First-principles data

| crystal | space group | case | functional | cutoff frequency for 50% of the phonon heat transport [cm^-1] | cutoff frequency for 90% of the phonon heat transport [cm^-1] |
|---|---|---|---|---|---|
| potassium disulfide | P-62m | at 300 K | r²SCAN+rVV10 | 49 | 113 |
| hexaindium heptasulfide | P2_1/m | at 300 K | r2SCAN | 41 | 177 |
| LiPrO2 | P21/c | at 300 K | r2SCAN | 53 | 291 |
| indium iridium oxide (In6IrO12) | R-3 | at 300 K | r2SCAN | 48 | 155 |
| alpha-Na2PtO3 | - | at 600 K | r2SCAN | 85 | 159 |
| scandium vanadium molybdenum oxide (Sc2VMoO6) | R3 | at 600 K | r²SCAN+U | 87 | 238 |
| β-C2S | P2_1/c | at 600 K | r2SCAN | 84 | 411 |
| lanthanum yttrium oxide (La3YO6) | R-3 | at 600 K | r2SCAN | 48 | 118 |
| MgCdSe2 | Pc | at 300 K | r²SCAN+rVV10 | 30 | 84 |
| potassium palladium fluoride (KPd2F5) | Pnma | at 300 K | r2SCAN | 37 | 293 |
| AuAlS2 | P63/mmc | at 300 K | r2SCAN | 69 | 196 |
| PtGeO4 | C2/m | at 600 K | r²SCAN+rVV10 | 85 | 213 |